r2SCAN+SOC predicts that the Au4 Pt1(101) surface [I4/m, #87] (3.4 Å film) has a work function of 5.3 eV.
GGA-PBEsol predicts that the C2 Cr1 Nb2 W1(110) surface [P4mm, #99] (6.7 Å film) has a surface formation energy of 2.4 J/m².
r²SCAN gives the P1 Pd1 Sr1(001) surface [P213, #198] (9.5 Å film) a work function of 3.5 eV.
GGA-PBEsol predicts that a neutral Cl vacancy (site 1 of 2) in Rb2PdCl3I [Amm2] (28-atom cell) has a net spin magnetisation per cell of 1 μ_B and a max. atomic spin moment m_s of 0.475 μ_B.
SCAN gives Bi1 In1 O2 [R-3m, #166] (remark: doubtful) an average DOS within approximately ±0.4 eV of the Fermi level of 0.184 states/eV per atom.
r²SCAN gives C8 Nb3 Ti5 [R3m, #160] an enthalpy of formation of -0.9 eV/atom.
r²SCAN predicts that Pt8Cu [I4/mmm] has an enthalpy of formation of -0.1 eV/atom.
GGA-PBEsol predicts that the Cd1 Hg1 Te4 Zn2(010) surface [Cm, #8] (6.6 Å film) has a surface formation energy of 0.2 J/m².